Calculated properties

transition-state theory on r2SCAN+rVV10 run on SiOCH, modeled as methylated amorphous SiO2 with 2.8 Si-CH3 and 1.4 OH per nm², reaction OH* + nPrCOOH → C4H7O2* + H2O (nPrCOOH = butanoic acid), 1.45 nm² supercell, gas pressure 10 Pa (remark: not checked against measurements; one patch of a glass that a learned potential made; the slab may have a lower form) finished: activation energy from the local Arrhenius slope for gaseous product desorption at 250 °C = 0.28 eV, log10 of the frequency factor for desorption of the gaseous product in s⁻¹ at 250 °C = 14.7, log10(k_des/s⁻¹) of the gaseous product at 250 °C = 12.0